Relaxed structures from a DFT study of the reaction SiH2Cl* → SiHCl* + H* (decomposition of an adsorbed fragment; the group's H moves to a surface Si atom that is three or more bonds from its site, and its Si atom bonds to a surface Si atom that is two bonds from its site) at the two atoms of one dimer (Si-SiH2Cl and Si-Cl) on otherwise clean Si(001)-2×1, with one P atom just under the site

They can include metastable forms and reference structures, such as a clean host or a free molecule. Learned potentials proposed many of the starting structures, and made any amorphous part.

A slab (Cl2H34PSi112, net moment 1 μB), relaxed in r2SCAN+rVV10 with the first 64 atoms held:
149
Lattice="15.3748 0 0 0 15.3748 0 0 0 25" pbc="T T F"
H 1.922 0.789 6
H 5.766 0.789 6
H 9.609 0.789 6
H 13.453 0.789 6
H 1.922 3.055 6
H 5.766 3.055 6
H 9.609 3.055 6
H 13.453 3.055 6
H 1.922 4.633 6
H 5.766 4.633 6
H 9.609 4.633 6
H 13.453 4.633 6
H 1.922 6.899 6
H 5.766 6.899 6
H 9.609 6.899 6
H 13.453 6.899 6
H 1.922 8.476 6
H 5.766 8.476 6
H 9.609 8.476 6
H 13.453 8.476 6
H 1.922 10.742 6
H 5.766 10.742 6
H 9.609 10.742 6
H 13.453 10.742 6
H 1.922 12.32 6
H 5.766 12.32 6
H 9.609 12.32 6
H 13.453 12.32 6
H 1.922 14.586 6
H 5.766 14.586 6
H 9.609 14.586 6
H 13.453 14.586 6
Si 1.922 1.922 6.968
Si 5.766 1.922 6.968
Si 9.609 1.922 6.968
Si 13.453 1.922 6.968
Si 1.922 5.766 6.968
Si 5.766 5.766 6.968
Si 9.609 5.766 6.968
Si 13.453 5.766 6.968
Si 1.922 9.609 6.968
Si 5.766 9.609 6.968
Si 9.609 9.609 6.968
Si 13.453 9.609 6.968
Si 1.922 13.453 6.968
Si 5.766 13.453 6.968
Si 9.609 13.453 6.968
Si 13.453 13.453 6.968
Si 0 1.922 8.327
Si 3.844 1.922 8.327
Si 7.687 1.922 8.327
Si 11.531 1.922 8.327
Si 0 5.766 8.327
Si 3.844 5.766 8.327
Si 7.687 5.766 8.327
Si 11.531 5.766 8.327
Si 0 9.609 8.327
Si 3.844 9.609 8.327
Si 7.687 9.609 8.327
Si 11.531 9.609 8.327
Si 0 13.453 8.327
Si 3.844 13.453 8.327
Si 7.687 13.453 8.327
Si 11.531 13.453 8.327
Si 3.907 -0.001 9.682
Si 7.676 -0.001 9.689
Si 11.585 0.002 9.693
Si 15.351 0.001 9.692
Si 3.865 3.846 9.687
Si 7.641 3.843 9.681
Si 11.557 3.844 9.685
Si 15.321 3.844 9.681
Si 3.897 7.687 9.677
Si 7.657 7.69 9.666
Si 11.587 7.684 9.683
Si 15.357 7.686 9.687
Si 3.86 11.532 9.686
Si 7.631 11.53 9.688
Si 11.545 11.53 9.688
Si 15.311 11.532 9.681
Si 1.951 0.002 10.94
Si 1.899 3.846 10.945
Si 9.593 3.816 10.949
Si 1.952 7.69 10.945
Si 9.613 7.692 10.92
Si 1.889 11.534 10.941
Si 9.634 0.003 10.965
Si 9.585 11.525 10.958
Si 5.795 0 11.138
Si 5.755 3.826 11.135
Si 13.437 3.831 11.137
Si 5.788 7.711 11.123
Si 13.475 7.684 11.139
Si 5.738 11.539 11.14
Si 13.424 11.537 11.14
Si 13.472 0.006 11.156
Si 9.632 5.764 12.213
Si 1.926 1.923 12.271
Si 9.622 1.914 12.306
Si 1.956 5.769 12.274
Si 1.918 9.613 12.27
Si 9.566 9.591 12.26
Si 9.602 13.448 12.284
Si 1.92 13.456 12.269
Si 5.788 5.776 12.501
Si 13.469 5.755 12.533
Si 5.752 9.621 12.545
Si 13.459 9.608 12.54
Si 5.777 1.912 12.553
Si 13.439 1.928 12.574
Si 5.768 13.459 12.555
Si 13.445 13.452 12.56
P 7.845 5.719 13.634
Si 3.747 1.811 13.798
Si 11.405 1.877 13.826
Si 0.109 2.032 13.803
Si 7.79 2.073 13.816
Si 0.125 5.653 13.802
Si 11.416 5.736 13.755
Si 3.782 5.876 13.826
Si 3.733 9.507 13.804
Si 11.407 9.573 13.756
Si 0.104 9.718 13.809
Si 7.781 9.651 13.78
Si 0.104 13.348 13.805
Si 7.792 13.367 13.815
Si 3.737 13.563 13.803
Si 11.418 13.571 13.82
Si 0.995 0.002 14.534
Si 2.88 3.842 14.539
Si 0.995 7.687 14.533
Si 2.853 11.536 14.543
Si 10.483 11.565 14.536
Si 8.671 0.042 14.556
Si 10.641 3.841 14.867
Si 8.304 7.611 14.873
Si 10.718 7.647 14.941
Si 10.892 0.026 15.228
Si 8.249 3.983 15.213
Si 8.279 11.5 15.224
Si 3.219 0.002 15.262
Si 0.655 3.843 15.262
Si 3.219 7.696 15.268
Si 0.626 11.534 15.266
H 6.032 6.305 16.63
Si 7.204 7.173 16.907
Cl 11.369 7.664 16.914
Cl 6.484 8.978 17.609
H 8.066 6.584 17.953

A slab (Cl2H34PSi112, net moment 1 μB), relaxed in r2SCAN+rVV10 with the first 64 atoms held:
149
Lattice="15.3748 0 0 0 15.3748 0 0 0 25" pbc="T T F"
H 1.922 0.789 6
H 5.766 0.789 6
H 9.609 0.789 6
H 13.453 0.789 6
H 1.922 3.055 6
H 5.766 3.055 6
H 9.609 3.055 6
H 13.453 3.055 6
H 1.922 4.633 6
H 5.766 4.633 6
H 9.609 4.633 6
H 13.453 4.633 6
H 1.922 6.899 6
H 5.766 6.899 6
H 9.609 6.899 6
H 13.453 6.899 6
H 1.922 8.476 6
H 5.766 8.476 6
H 9.609 8.476 6
H 13.453 8.476 6
H 1.922 10.742 6
H 5.766 10.742 6
H 9.609 10.742 6
H 13.453 10.742 6
H 1.922 12.32 6
H 5.766 12.32 6
H 9.609 12.32 6
H 13.453 12.32 6
H 1.922 14.586 6
H 5.766 14.586 6
H 9.609 14.586 6
H 13.453 14.586 6
Si 1.922 1.922 6.968
Si 5.766 1.922 6.968
Si 9.609 1.922 6.968
Si 13.453 1.922 6.968
Si 1.922 5.766 6.968
Si 5.766 5.766 6.968
Si 9.609 5.766 6.968
Si 13.453 5.766 6.968
Si 1.922 9.609 6.968
Si 5.766 9.609 6.968
Si 9.609 9.609 6.968
Si 13.453 9.609 6.968
Si 1.922 13.453 6.968
Si 5.766 13.453 6.968
Si 9.609 13.453 6.968
Si 13.453 13.453 6.968
Si 0 1.922 8.327
Si 3.844 1.922 8.327
Si 7.687 1.922 8.327
Si 11.531 1.922 8.327
Si 0 5.766 8.327
Si 3.844 5.766 8.327
Si 7.687 5.766 8.327
Si 11.531 5.766 8.327
Si 0 9.609 8.327
Si 3.844 9.609 8.327
Si 7.687 9.609 8.327
Si 11.531 9.609 8.327
Si 0 13.453 8.327
Si 3.844 13.453 8.327
Si 7.687 13.453 8.327
Si 11.531 13.453 8.327
Si 3.907 -0.001 9.681
Si 11.586 0 9.693
Si 15.351 0.001 9.692
Si 3.867 3.847 9.688
Si 7.64 3.844 9.682
Si 11.554 3.844 9.687
Si 15.323 3.843 9.681
Si 3.897 7.686 9.68
Si 7.656 7.689 9.667
Si 11.584 7.683 9.685
Si 15.358 7.686 9.687
Si 3.862 11.532 9.685
Si 7.629 11.53 9.686
Si 11.544 11.531 9.685
Si 15.313 11.535 9.676
Si 7.678 15.373 9.689
Si 1.952 0.003 10.939
Si 1.901 3.848 10.946
Si 1.951 7.689 10.949
Si 9.609 7.686 10.925
Si 1.89 11.537 10.935
Si 9.589 3.818 10.954
Si 9.582 11.525 10.954
Si 9.636 15.373 10.967
Si 5.757 3.831 11.14
Si 13.438 3.827 11.133
Si 5.789 7.708 11.128
Si 13.475 7.682 11.138
Si 5.739 11.537 11.141
Si 13.427 11.545 11.13
Si 5.795 15.373 11.135
Si 13.473 0.007 11.157
Si 9.62 5.763 12.231
Si 1.926 1.923 12.27
Si 9.626 1.911 12.303
Si 1.957 5.768 12.28
Si 1.912 9.619 12.264
Si 9.562 9.591 12.252
Si 9.6 13.442 12.288
Si 1.92 13.456 12.266
Si 5.776 1.912 12.548
Si 13.471 5.748 12.527
Si 5.791 5.78 12.519
Si 5.754 9.618 12.548
Si 13.465 9.62 12.521
Si 13.441 1.928 12.576
Si 5.767 13.457 12.554
Si 13.447 13.453 12.56
P 7.842 5.716 13.677
Si 11.423 5.729 13.749
Si 11.417 9.592 13.726
Si 3.749 1.813 13.795
Si 11.406 1.881 13.827
Si 0.113 2.033 13.806
Si 7.789 2.062 13.803
Si 0.12 5.643 13.801
Si 3.782 5.88 13.836
Si 3.726 9.517 13.795
Si 0.098 9.733 13.8
Si 7.786 9.651 13.786
Si 0.107 13.35 13.805
Si 7.787 13.359 13.818
Si 3.738 13.569 13.801
Si 11.42 13.571 13.826
Si 1.002 0.004 14.535
Si 8.664 0.035 14.549
Si 2.887 3.844 14.544
Si 0.968 7.691 14.508
Si 2.848 11.546 14.538
Si 10.484 11.567 14.541
Si 10.628 3.841 14.861
Si 8.348 7.622 14.885
Si 10.757 7.664 14.902
Si 10.883 0.028 15.225
Si 8.238 3.951 15.227
Si 3.176 7.709 15.24
Si 8.274 11.496 15.237
Si 3.227 0.006 15.264
Si 0.662 3.841 15.268
Si 0.623 11.539 15.27
Cl 11.422 7.714 16.877
Si 7.747 7.235 17.125
Cl 5.834 6.471 17.232
H 8.667 6.275 17.77
H 7.766 8.525 17.854

A slab (Cl2H34PSi112, net moment 1 μB), relaxed in r2SCAN+rVV10 with the first 64 atoms held:
149
Lattice="15.3748 0 0 0 15.3748 0 0 0 25" pbc="T T F"
H 1.922 0.789 6
H 5.766 0.789 6
H 9.609 0.789 6
H 13.453 0.789 6
H 1.922 3.055 6
H 5.766 3.055 6
H 9.609 3.055 6
H 13.453 3.055 6
H 1.922 4.633 6
H 5.766 4.633 6
H 9.609 4.633 6
H 13.453 4.633 6
H 1.922 6.899 6
H 5.766 6.899 6
H 9.609 6.899 6
H 13.453 6.899 6
H 1.922 8.476 6
H 5.766 8.476 6
H 9.609 8.476 6
H 13.453 8.476 6
H 1.922 10.742 6
H 5.766 10.742 6
H 9.609 10.742 6
H 13.453 10.742 6
H 1.922 12.32 6
H 5.766 12.32 6
H 9.609 12.32 6
H 13.453 12.32 6
H 1.922 14.586 6
H 5.766 14.586 6
H 9.609 14.586 6
H 13.453 14.586 6
Si 1.922 1.922 6.968
Si 5.766 1.922 6.968
Si 9.609 1.922 6.968
Si 13.453 1.922 6.968
Si 1.922 5.766 6.968
Si 5.766 5.766 6.968
Si 9.609 5.766 6.968
Si 13.453 5.766 6.968
Si 1.922 9.609 6.968
Si 5.766 9.609 6.968
Si 9.609 9.609 6.968
Si 13.453 9.609 6.968
Si 1.922 13.453 6.968
Si 5.766 13.453 6.968
Si 9.609 13.453 6.968
Si 13.453 13.453 6.968
Si 0 1.922 8.327
Si 3.844 1.922 8.327
Si 7.687 1.922 8.327
Si 11.531 1.922 8.327
Si 0 5.766 8.327
Si 3.844 5.766 8.327
Si 7.687 5.766 8.327
Si 11.531 5.766 8.327
Si 0 9.609 8.327
Si 3.844 9.609 8.327
Si 7.687 9.609 8.327
Si 11.531 9.609 8.327
Si 0 13.453 8.327
Si 3.844 13.453 8.327
Si 7.687 13.453 8.327
Si 11.531 13.453 8.327
Si 3.892 0 9.679
Si 7.655 0.001 9.683
Si 11.562 -0.001 9.701
Si 15.334 0 9.696
Si 3.872 3.846 9.692
Si 7.653 3.842 9.685
Si 11.57 3.847 9.68
Si 15.329 3.845 9.677
Si 3.889 7.684 9.673
Si 7.657 7.688 9.665
Si 11.586 7.685 9.686
Si 15.344 7.687 9.693
Si 3.867 11.534 9.69
Si 7.648 11.532 9.691
Si 11.567 11.53 9.679
Si 15.322 11.531 9.678
Si 1.938 0.002 10.939
Si 1.904 3.846 10.947
Si 9.612 3.821 10.947
Si 1.945 7.69 10.943
Si 9.608 7.692 10.922
Si 1.896 11.533 10.945
Si 9.614 11.532 10.948
Si 9.595 0.005 10.969
Si 5.774 0.002 11.131
Si 5.768 3.82 11.142
Si 13.452 3.839 11.129
Si 5.782 7.701 11.11
Si 5.754 11.549 11.142
Si 13.444 11.528 11.135
Si 13.449 0.003 11.165
Si 13.463 7.686 11.16
Si 9.669 5.766 12.218
Si 9.638 9.601 12.245
Si 1.918 1.921 12.27
Si 9.596 1.922 12.305
Si 1.952 5.771 12.274
Si 1.918 9.61 12.271
Si 9.61 13.447 12.286
Si 1.918 13.457 12.271
Si 13.447 5.749 12.547
Si 5.778 5.772 12.503
Si 5.732 9.614 12.52
Si 5.77 1.907 12.562
Si 13.433 1.937 12.562
Si 13.439 9.618 12.56
Si 13.443 13.44 12.558
Si 5.767 13.468 12.558
P 7.855 5.734 13.63
Si 7.775 9.558 13.71
Si 3.737 1.805 13.798
Si 7.795 1.892 13.806
Si 0.098 2.035 13.8
Si 11.409 2.078 13.828
Si 0.115 5.655 13.8
Si 11.405 5.663 13.795
Si 3.775 5.877 13.828
Si 3.731 9.502 13.807
Si 0.1 9.717 13.806
Si 11.394 9.675 13.798
Si 0.101 13.342 13.805
Si 11.418 13.351 13.818
Si 3.735 13.572 13.803
Si 7.792 13.568 13.82
Si 0.976 0.002 14.535
Si 10.564 0.03 14.534
Si 2.875 3.839 14.535
Si 0.988 7.687 14.536
Si 2.862 11.539 14.539
Si 8.7 11.539 14.565
Si 8.527 3.883 14.869
Si 8.415 7.607 14.869
Si 10.833 7.661 14.904
Si 8.342 0.04 15.208
Si 10.915 11.509 15.245
Si 3.201 0.003 15.266
Si 0.652 3.846 15.256
Si 10.898 3.897 15.31
Si 3.216 7.695 15.276
Si 0.64 11.53 15.259
H 6.072 6.587 16.74
Si 7.284 7.425 16.915
Cl 11.441 7.669 16.893
Cl 6.674 9.336 17.414
H 8.123 6.903 18.016

A slab (Cl2H34PSi112, net moment 1 μB), relaxed in r2SCAN+rVV10 with the first 64 atoms held:
149
Lattice="15.3748 0 0 0 15.3748 0 0 0 25" pbc="T T F"
H 1.922 0.789 6
H 5.766 0.789 6
H 9.609 0.789 6
H 13.453 0.789 6
H 1.922 3.055 6
H 5.766 3.055 6
H 9.609 3.055 6
H 13.453 3.055 6
H 1.922 4.633 6
H 5.766 4.633 6
H 9.609 4.633 6
H 13.453 4.633 6
H 1.922 6.899 6
H 5.766 6.899 6
H 9.609 6.899 6
H 13.453 6.899 6
H 1.922 8.476 6
H 5.766 8.476 6
H 9.609 8.476 6
H 13.453 8.476 6
H 1.922 10.742 6
H 5.766 10.742 6
H 9.609 10.742 6
H 13.453 10.742 6
H 1.922 12.32 6
H 5.766 12.32 6
H 9.609 12.32 6
H 13.453 12.32 6
H 1.922 14.586 6
H 5.766 14.586 6
H 9.609 14.586 6
H 13.453 14.586 6
Si 1.922 1.922 6.968
Si 5.766 1.922 6.968
Si 9.609 1.922 6.968
Si 13.453 1.922 6.968
Si 1.922 5.766 6.968
Si 5.766 5.766 6.968
Si 9.609 5.766 6.968
Si 13.453 5.766 6.968
Si 1.922 9.609 6.968
Si 5.766 9.609 6.968
Si 9.609 9.609 6.968
Si 13.453 9.609 6.968
Si 1.922 13.453 6.968
Si 5.766 13.453 6.968
Si 9.609 13.453 6.968
Si 13.453 13.453 6.968
Si 0 1.922 8.327
Si 3.844 1.922 8.327
Si 7.687 1.922 8.327
Si 11.531 1.922 8.327
Si 0 5.766 8.327
Si 3.844 5.766 8.327
Si 7.687 5.766 8.327
Si 11.531 5.766 8.327
Si 0 9.609 8.327
Si 3.844 9.609 8.327
Si 7.687 9.609 8.327
Si 11.531 9.609 8.327
Si 0 13.453 8.327
Si 3.844 13.453 8.327
Si 7.687 13.453 8.327
Si 11.531 13.453 8.327
Si 3.893 0 9.678
Si 7.656 0.001 9.683
Si 11.565 -0.001 9.699
Si 15.337 0 9.695
Si 3.872 3.846 9.692
Si 7.653 3.842 9.686
Si 11.569 3.847 9.681
Si 15.33 3.845 9.677
Si 3.888 7.684 9.674
Si 7.655 7.688 9.665
Si 11.583 7.686 9.687
Si 15.343 7.687 9.692
Si 3.868 11.534 9.69
Si 7.648 11.531 9.691
Si 11.565 11.529 9.68
Si 15.32 11.531 9.676
Si 1.94 0.004 10.939
Si 1.904 3.849 10.948
Si 9.611 3.824 10.949
Si 1.943 7.689 10.942
Si 9.605 7.692 10.925
Si 1.895 11.536 10.941
Si 9.599 0.004 10.966
Si 9.612 11.529 10.952
Si 5.774 0.003 11.131
Si 5.768 3.821 11.143
Si 13.452 3.839 11.128
Si 5.782 7.698 11.113
Si 5.755 11.547 11.143
Si 13.443 11.528 11.134
Si 13.452 0.002 11.162
Si 13.462 7.686 11.158
Si 9.663 5.768 12.224
Si 1.922 1.923 12.271
Si 9.596 1.92 12.3
Si 1.954 5.773 12.277
Si 1.912 9.613 12.264
Si 9.632 9.598 12.252
Si 9.611 13.448 12.282
Si 1.918 13.458 12.269
Si 13.448 5.749 12.545
Si 5.778 5.771 12.51
Si 5.731 9.611 12.522
Si 5.772 1.909 12.562
Si 13.437 1.935 12.559
Si 13.437 9.617 12.558
Si 13.445 13.44 12.555
Si 5.767 13.469 12.556
P 7.855 5.728 13.64
Si 7.77 9.549 13.726
Si 3.739 1.811 13.801
Si 7.8 1.889 13.801
Si 0.101 2.036 13.799
Si 11.413 2.073 13.821
Si 0.115 5.655 13.799
Si 11.408 5.662 13.792
Si 3.775 5.881 13.835
Si 3.723 9.505 13.798
Si 0.097 9.72 13.802
Si 11.393 9.669 13.8
Si 0.101 13.343 13.803
Si 11.42 13.352 13.814
Si 3.735 13.575 13.803
Si 7.793 13.571 13.815
Si 0.978 0.003 14.535
Si 10.562 0.029 14.527
Si 2.877 3.844 14.543
Si 0.984 7.689 14.531
Si 2.858 11.543 14.532
Si 8.701 11.542 14.552
Si 8.545 3.872 14.859
Si 8.411 7.596 14.89
Si 10.833 7.656 14.905
Si 8.343 0.039 15.21
Si 10.91 11.509 15.234
Si 3.202 0.006 15.266
Si 0.65 3.847 15.258
Si 10.908 3.892 15.302
Si 3.21 7.702 15.272
Si 0.638 11.531 15.258
Cl 6.061 5.715 16.884
Cl 11.462 7.664 16.889
Si 7.348 7.333 16.979
H 6.53 8.533 17.278
H 8.311 7.084 18.074

A slab (Cl2H34PSi112, net moment 1 μB), relaxed in r2SCAN+rVV10 with the first 64 atoms held:
149
Lattice="15.3748 0 0 0 15.3748 0 0 0 25" pbc="T T F"
H 1.922 0.789 6
H 5.766 0.789 6
H 9.609 0.789 6
H 13.453 0.789 6
H 1.922 3.055 6
H 5.766 3.055 6
H 9.609 3.055 6
H 13.453 3.055 6
H 1.922 4.633 6
H 5.766 4.633 6
H 9.609 4.633 6
H 13.453 4.633 6
H 1.922 6.899 6
H 5.766 6.899 6
H 9.609 6.899 6
H 13.453 6.899 6
H 1.922 8.476 6
H 5.766 8.476 6
H 9.609 8.476 6
H 13.453 8.476 6
H 1.922 10.742 6
H 5.766 10.742 6
H 9.609 10.742 6
H 13.453 10.742 6
H 1.922 12.32 6
H 5.766 12.32 6
H 9.609 12.32 6
H 13.453 12.32 6
H 1.922 14.586 6
H 5.766 14.586 6
H 9.609 14.586 6
H 13.453 14.586 6
Si 1.922 1.922 6.968
Si 5.766 1.922 6.968
Si 9.609 1.922 6.968
Si 13.453 1.922 6.968
Si 1.922 5.766 6.968
Si 5.766 5.766 6.968
Si 9.609 5.766 6.968
Si 13.453 5.766 6.968
Si 1.922 9.609 6.968
Si 5.766 9.609 6.968
Si 9.609 9.609 6.968
Si 13.453 9.609 6.968
Si 1.922 13.453 6.968
Si 5.766 13.453 6.968
Si 9.609 13.453 6.968
Si 13.453 13.453 6.968
Si 0 1.922 8.327
Si 3.844 1.922 8.327
Si 7.687 1.922 8.327
Si 11.531 1.922 8.327
Si 0 5.766 8.327
Si 3.844 5.766 8.327
Si 7.687 5.766 8.327
Si 11.531 5.766 8.327
Si 0 9.609 8.327
Si 3.844 9.609 8.327
Si 7.687 9.609 8.327
Si 11.531 9.609 8.327
Si 0 13.453 8.327
Si 3.844 13.453 8.327
Si 7.687 13.453 8.327
Si 11.531 13.453 8.327
Si 3.892 0 9.678
Si 7.654 0.001 9.681
Si 11.564 -0.001 9.699
Si 15.335 0 9.695
Si 3.874 3.847 9.693
Si 7.654 3.842 9.686
Si 11.569 3.847 9.681
Si 15.33 3.845 9.676
Si 3.889 7.684 9.674
Si 7.656 7.688 9.666
Si 11.582 7.685 9.688
Si 15.342 7.687 9.693
Si 3.868 11.534 9.69
Si 7.647 11.532 9.69
Si 11.566 11.53 9.679
Si 15.322 11.531 9.676
Si 1.939 0.002 10.938
Si 1.905 3.846 10.947
Si 1.944 7.687 10.942
Si 9.604 7.691 10.929
Si 1.896 11.534 10.943
Si 9.613 11.532 10.948
Si 9.597 0.007 10.963
Si 9.612 3.825 10.951
Si 5.773 0.002 11.129
Si 5.77 3.821 11.144
Si 13.452 3.839 11.128
Si 5.783 7.699 11.113
Si 5.755 11.548 11.143
Si 13.444 11.53 11.132
Si 13.45 0.004 11.163
Si 13.461 7.685 11.16
Si 9.666 5.767 12.231
Si 1.92 1.922 12.271
Si 9.599 1.92 12.301
Si 1.95 5.77 12.275
Si 1.915 9.61 12.267
Si 9.636 9.603 12.25
Si 9.609 13.45 12.28
Si 1.918 13.457 12.27
Si 13.445 5.746 12.546
Si 5.782 5.773 12.511
Si 5.733 9.612 12.522
Si 5.772 1.905 12.56
Si 13.433 1.937 12.561
Si 13.439 9.62 12.555
Si 13.443 13.441 12.555
Si 5.768 13.47 12.557
P 7.855 5.734 13.651
Si 7.773 9.556 13.725
Si 3.739 1.805 13.798
Si 7.8 1.884 13.797
Si 0.099 2.036 13.8
Si 11.412 2.083 13.828
Si 0.113 5.65 13.8
Si 11.409 5.658 13.801
Si 3.774 5.876 13.829
Si 3.727 9.502 13.801
Si 0.098 9.717 13.802
Si 11.398 9.678 13.796
Si 0.1 13.344 13.803
Si 11.417 13.357 13.812
Si 3.735 13.574 13.803
Si 7.793 13.577 13.818
Si 0.976 0.003 14.534
Si 10.556 0.036 14.523
Si 2.872 3.838 14.535
Si 0.98 7.684 14.532
Si 2.86 11.541 14.532
Si 8.704 11.548 14.554
Si 8.521 3.868 14.874
Si 8.434 7.609 14.889
Si 10.852 7.662 14.904
Si 8.339 0.042 15.219
Si 10.915 11.514 15.238
Si 3.201 0.004 15.267
Si 0.65 3.844 15.262
Si 10.895 3.892 15.318
Si 3.207 7.695 15.27
Si 0.639 11.53 15.254
H 5.981 7.179 16.84
Cl 11.485 7.691 16.883
Si 7.436 7.432 16.999
H 7.648 8.699 17.739
Cl 8.255 5.881 18.068

A slab (Cl2H34PSi112, net moment 1 μB), relaxed in r2SCAN+rVV10 with the first 64 atoms held:
149
Lattice="15.3748 0 0 0 15.3748 0 0 0 25" pbc="T T F"
H 1.922 0.789 6
H 5.766 0.789 6
H 9.609 0.789 6
H 13.453 0.789 6
H 1.922 3.055 6
H 5.766 3.055 6
H 9.609 3.055 6
H 13.453 3.055 6
H 1.922 4.633 6
H 5.766 4.633 6
H 9.609 4.633 6
H 13.453 4.633 6
H 1.922 6.899 6
H 5.766 6.899 6
H 9.609 6.899 6
H 13.453 6.899 6
H 1.922 8.476 6
H 5.766 8.476 6
H 9.609 8.476 6
H 13.453 8.476 6
H 1.922 10.742 6
H 5.766 10.742 6
H 9.609 10.742 6
H 13.453 10.742 6
H 1.922 12.32 6
H 5.766 12.32 6
H 9.609 12.32 6
H 13.453 12.32 6
H 1.922 14.586 6
H 5.766 14.586 6
H 9.609 14.586 6
H 13.453 14.586 6
Si 1.922 1.922 6.968
Si 5.766 1.922 6.968
Si 9.609 1.922 6.968
Si 13.453 1.922 6.968
Si 1.922 5.766 6.968
Si 5.766 5.766 6.968
Si 9.609 5.766 6.968
Si 13.453 5.766 6.968
Si 1.922 9.609 6.968
Si 5.766 9.609 6.968
Si 9.609 9.609 6.968
Si 13.453 9.609 6.968
Si 1.922 13.453 6.968
Si 5.766 13.453 6.968
Si 9.609 13.453 6.968
Si 13.453 13.453 6.968
Si 0 1.922 8.327
Si 3.844 1.922 8.327
Si 7.687 1.922 8.327
Si 11.531 1.922 8.327
Si 0 5.766 8.327
Si 3.844 5.766 8.327
Si 7.687 5.766 8.327
Si 11.531 5.766 8.327
Si 0 9.609 8.327
Si 3.844 9.609 8.327
Si 7.687 9.609 8.327
Si 11.531 9.609 8.327
Si 0 13.453 8.327
Si 3.844 13.453 8.327
Si 7.687 13.453 8.327
Si 11.531 13.453 8.327
Si 3.892 0.001 9.691
Si 7.665 0 9.696
Si 11.566 0.007 9.709
Si 15.345 0.001 9.693
Si 3.855 3.842 9.677
Si 7.636 3.842 9.667
Si 11.584 3.837 9.667
Si 15.34 3.841 9.679
Si 3.885 7.691 9.675
Si 7.657 7.692 9.663
Si 11.61 7.693 9.667
Si 15.369 7.689 9.679
Si 3.861 11.529 9.694
Si 7.632 11.527 9.699
Si 11.532 11.525 9.704
Si 15.316 11.533 9.685
Si 9.608 3.796 10.893
Si 9.634 7.728 10.886
Si 1.936 0.002 10.955
Si 9.606 0.007 10.999
Si 1.91 3.845 10.961
Si 1.948 7.696 10.957
Si 1.892 11.539 10.954
Si 9.57 11.512 10.999
Si 5.747 3.813 11.111
Si 13.456 3.824 11.126
Si 5.781 7.726 11.111
Si 13.492 7.695 11.125
Si 13.423 11.54 11.142
Si 5.787 15.366 11.149
Si 13.463 0.005 11.159
Si 5.744 11.53 11.158
Si 9.717 5.766 12.087
Si 1.914 1.923 12.279
Si 9.592 1.949 12.317
Si 1.97 5.773 12.273
Si 1.912 9.619 12.275
Si 9.557 9.564 12.316
Si 9.587 13.445 12.324
Si 1.91 13.458 12.281
Si 5.743 5.769 12.442
Si 13.526 5.76 12.494
Si 13.469 9.609 12.537
Si 5.736 1.921 12.554
Si 13.446 1.928 12.572
Si 5.749 9.607 12.576
Si 5.751 13.451 12.572
Si 13.446 13.453 12.567
P 7.884 5.77 13.417
Si 11.465 5.753 13.667
Si 3.721 1.806 13.808
Si 11.392 1.886 13.814
Si 0.108 2.032 13.813
Si 7.742 2.021 13.836
Si 0.149 5.659 13.796
Si 3.78 5.878 13.83
Si 3.717 9.516 13.805
Si 11.427 9.57 13.769
Si 0.104 9.725 13.811
Si 7.769 13.348 13.842
Si 0.1 13.355 13.811
Si 3.719 13.562 13.81
Si 11.418 13.554 13.834
Si 7.765 9.594 13.865
Si 0.977 0.004 14.543
Si 2.889 3.846 14.531
Si 0.989 7.697 14.515
Si 2.845 11.54 14.541
Si 8.657 0.005 14.627
Si 10.51 11.546 14.589
Si 10.817 3.892 14.923
Si 8.414 4.085 14.905
Si 8.345 7.468 14.905
Si 10.761 7.612 14.9
Si 10.894 0.035 15.222
Si 8.291 11.478 15.247
Si 3.201 -0.001 15.273
Si 0.666 3.851 15.261
Si 3.205 7.703 15.259
Si 0.622 11.538 15.267
H 11.264 4.001 16.343
Si 7.811 5.753 16.526
Cl 11.422 7.534 16.871
Cl 5.801 5.674 16.987
H 8.546 5.764 17.816
